First-principles data

We ran HSE06 ΔSCF on r²SCAN+rVV10 geometries on an N atom (bonded to 2 C and Si, and to Si of the surface) of intact adsorbed trimethyl(pyrrolidino)silane on dried amorphous SiO₂ substrate with exposed, strained silicon sites and 1.4 × 10¹⁴ free OH groups per cm² (adsorbed at an areal density of 0.69/nm²) (remark: not checked against measurements; one small patch, and a learned potential made the glass; the surface is metastable, as it has a lower form) and found that its core-level N 1s binding-energy shift (relative to N bonded to 2 C and Si in gaseous SiMe3(NC4H8)) is 2.65 eV.